Simulation summary

According to G0W0 from r²SCAN, cesium vanadium oxide (CsV3O8) (P21/m) (start: r²SCAN) has a least direct gap by G0W0 from r2SCAN of 3.76 eV and an excess of the least direct gap over the band gap by G0W0 from r2SCAN of 0.12 eV.

At the RPBE level, the (001) La3AsTe3 surface (P21/m) shows an adsorption energy of H by RPBE of 0.80 eV, an adsorption energy of OH by RPBE of 0.15 eV and an adsorption energy of H less that of OH by RPBE of 0.65 eV.

At the r²SCAN level, NpGe3 (Pm-3m) shows a largest atomic moment of 3.36 μB, a magnetisation of 0.00 T, a size of the spin polarisation at Fermi level of 0.00 % and a lead of parallel spins over the best other order of -193 meV per magnetic atom.

At the r²SCAN level, the (10-10) face of ZrMn2 intermetallic (P63/mmc) shows an adsorption energy of H by r2SCAN of -0.97 eV, an adsorption energy of S by r2SCAN of -3.38 eV and an adsorption energy of H less that of S by r2SCAN of 2.41 eV.

According to r²SCAN, silver chromium oxide (AgCr3O8) (C2/m) has a density of 4.08 g/cm³, an energy above competing phases of -13 meV/atom and a cohesive energy of 4.76 eV/atom.

At the r²SCAN+rVV10 level, the (310) face of yttrium zirconium nitride (Y4ZrN5) (I4/m) shows a work function of 1.92 eV.

According to r²SCAN+rVV10, yttrium aluminum oxide (Y3AlO) (Pm-3m) has a volume of 20.8 Å³/atom.

According to r²SCAN+rVV10, the neutral point defect V_Se in AlCd2AgSe2S2 (Cm) (in the selenium-rich limit) has a defect formation energy of 1.27 eV.

At the r²SCAN level, Co7Pt intermetallic (P-6m2) shows a net moment of 1.64 μB/atom.

According to r²SCAN, LaMg2Cu9 intermetallic (P63/mmc) has a density of 7.14 g/cm³, an energy above competing phases of -14 meV/atom, a cohesive energy of 3.68 eV/atom and a states at Fermi level of 0.38 per eV per atom.

According to r²SCAN, UCu5Al7 (Imm2) has an energy of formation of -0.30 eV/atom.

According to r²SCAN, the (101) Ag16LuB15Se32 surface (I-4) (remark: perhaps lowered by a distortion) has a surface energy of 0.21 J/m2.

According to r²SCAN, the neutral point defect V_S in silver aluminum tin sulfide (AgAlSnS4) (P4322) (in the sulfur-rich limit) has a defect formation energy of 1.94 eV.

At the r²SCAN+rVV10 level, orthorhombic antiperovskite Ba3SiO shows a volume of 30.4 Å³/atom.

According to HSE, titanium tin oxide (Ti3Sn2O10) (Cmm2) has a calculated least direct gap of 3.46 eV, a calculated band gap with spin-orbit coupling of 3.46 eV, a density of 5.45 g/cm³ and an energy above competing phases of 46 meV/atom.

According to RPBE, the (0001) face of CoRu3 intermetallic (P-6m2) has an adsorption energy of H by RPBE of -0.47 eV, an adsorption energy of S by RPBE of -2.13 eV and an adsorption energy of H less that of S by RPBE of 1.66 eV.

According to PET-MAD, on structures that it relaxed and DFT didn't, the (114) face of manganese indium silicide (Mn5In2Si) (I4/mmm) (remark: on the second side of (114), next to In, Mn and Si) has an energy of N2's fragments side by side by a learned potential, which relaxed the structures of -2.71 eV.

At the r²SCAN+rVV10 level, Gd4C2I5 (C2/m) shows a shear modulus of 20 GPa and a Young's modulus of 51 GPa.

According to r²SCAN, chromium telluride (Cr3Te4) (C2/m) has a density of 6.31 g/cm³, an energy above competing phases of -14 meV/atom, a cohesive energy of 3.25 eV/atom and a states at Fermi level of 0.32 per eV per atom.

At the DD-r²SCANH with spin-orbit coupling level, Sn3GeO8 (Immm) shows an excess of the least direct gap over the band gap by DD-r2SCANH of 0.00 eV.

At the r²SCAN level, the (111) Heusler AlZrCu2 surface (Fm-3m) shows a surface energy of 1.90 J/m2.

At the r²SCAN+U+rVV10 level, the (1-10) face of calcium magnesium iron oxide (Ca4MgFe8O17) (P1) shows a surface energy of 1.43 J/m2.

According to r²SCAN, Ni3B (Pnma) (species: O2) has an energy given off on taking up O2 of 7.19 eV per molecule and a mass that the first step takes up as O2 of 12.8 %.

At the r²SCAN+rVV10 level, the (100) SnHgAg2Te2Se2 surface (C2) shows a semilocal electron affinity of 4.82 eV and a semilocal ionisation energy of 4.96 eV.